Computed values

According to MVS, monoclinic BiSeCl (bismuth selenochloride) [P2₁/m, No. 11] has a median optical excitation energy of 5.267 eV.
At the DFT (r2SCAN) level, orthorhombic Cu₃O₅Sr₂ [Cmmm, No. 65] (under biaxial strain of +2% in the (010) plane) shows a DOS near E_F (about ±0.2 eV) of 0.316 states/eV per atom, an elastic strain energy of 5.254 meV/atom and a mean in-plane normal stress in the tension-positive convention of 3.152 GPa.
At the MACE-MPA-0 (machine-learned potential) level, Hf2ZrVN4 [Pmmm] shows a heat of formation of -1.59 eV per atom.
At the DFT (PBEsol) level, orthorhombic Al₄Cu₃Ir [Cmmm, No. 65] shows a heat of formation of -0.41 eV per atom.
At the PET-OMAD-S (machine-learned potential) level, tetragonal BiScTe [P4/nmm, No. 129] shows a heat of formation of -0.79 eV per atom.
According to DFT (r2SCAN), monoclinic NiY₂Zn [P2₁/m, No. 11] (uniaxial strain ε = -1.6% along [001]) has a DOS near E_F (about ±0.2 eV) of 0.808 states/eV per atom, an elastic strain energy of 0.495 meV/atom and a uniaxial normal stress (compression negative) of -0.493 GPa.
At the DFT (r2SCAN) level, orthorhombic CuPd₂Zr₃ [Cmmm, No. 65] shows a heat of formation of -0.44 eV per atom.
At the DFT (PBEsol) level, FeCo3Pd [P-1] (+1% uniaxial strain along [010]) shows a longest Fe–X distance (X = first-shell neighbor) of 2.668 Å and a strain averaged over the two transverse directions of -0.323 %.
At the DFT (PBEsol) level, monoclinic CrScW₄ [Cm, No. 8] shows a DOS near E_F (about ±0.2 eV) of 0.715 states/eV per atom.
According to DFT (PBEsol), cubic PtYb [Pm3̄m, No. 221] (under biaxial strain of +1.2% in the (111) plane) has a DOS near E_F (about ±0.2 eV) of 0.235 states/eV per atom, a Fermi velocity averaged over the Fermi surface of 2.948 10⁵ m/s, an elastic strain energy of 3.073 meV/atom and a mean in-plane normal stress in the tension-positive convention of 2.143 GPa.
At the DFT-LDA level, L12 Al₃Pu (remark: not the ground state) shows a calculated electronic band gap of 0.00 eV.
According to DFT (PBEsol), monoclinic Pb₇S₆Se₂Sn [P2/m, No. 10] (+3% equibiaxial strain in (100), other strain components zero) has an elastic strain energy of 18.61 meV/atom and a mean in-plane normal stress in the tension-positive convention of 3.633 GPa.
At the PET-OMat-S (machine-learned potential) level, trigonal Br₆CeCs₂ [P3̄m1, No. 164] shows a second-order elastic constant C44 of 1.17 GPa and a VRH Poisson's ratio of 0.326.
At the SevenNet-l3i5 (machine-learned potential) level, tetragonal Ba₂FeNi₃P₈ [P4̄m2, No. 115] shows a heat of formation of -0.70 eV per atom.
As measured, MnSb (P63/mmc) has an ordered moment of 3.3 μB (powder, for Mn, 293 K, form factor extrapolated to H = 0, neutron diffraction). At the DFT (PBEsol) level, orthorhombic MnSb (manganese antimonide) [Cmcm, No. 63] shows a DOS near E_F (about ±0.4 eV) of 0.880 states/eV per atom, an electron spin polarization in an energy window around E_F of -35.94 % and a maximum local spin moment of 2.888 μB.
According to DFT (r2SCAN), rhombohedral AlNb₃TiW₃ [R3, No. 146] (uniaxial strain ε = +1.5% along [112̄0]) has a c of 8.792 Å, a calculated density of 11.24 g cm⁻³, an average nearest-neighbor distance ⟨d_NN⟩ of 2.617 Å, a minimum first-shell coordination distance d_min of Ti of 2.829 Å, a longest Ti–X distance (X = first-shell neighbor) of 2.892 Å and a strain averaged over the two transverse directions of -0.434 %.